Computed values

1. MgMnRhPt(110) surface (F-43m), 6.5 Å thin film: LDA (remark: doubtful: it includes the strain energy of another functional's geometry) surface formation energy 1.97 J m⁻²
2. MgMnZn<sub>6</sub>(010) surface (Amm2), 12.4 Å thin film: r²SCAN net spin moment 0.40 μB per atom